Within TASK, an O vacancy with added Cl near the interface of amorphous HfO2 on amorphous SiO2 (0.3 Å into the amorphous HfO2 from interface 1) (remark: one site in one model; shallow levels aren't counted) is found to have a lowest-formation-energy charge state with the Fermi level at the valence band edge of amorphous HfO2 of 1 e and an equilibrium charge state at EF = EC in a-HfO2 of -1 e.

Within r²SCAN-D4/SMD//B3LYP-D4, the aqueous reaction H2O2 + H10O7Si5 (SMILES O[Si]1(O)O[SiH2]O[SiH2]O[SiH2]O[SiH2]O1) → Si(OH)2(OOH)(OSiH2OSiH2OSiH2OSiH2OH) (pure water as a continuum only, non-dissociated solutes at 1 mol/L) (remark: checked against only a few measurements) is found to have a reaction free energy at 25 °C of 42.8 kJ/mol.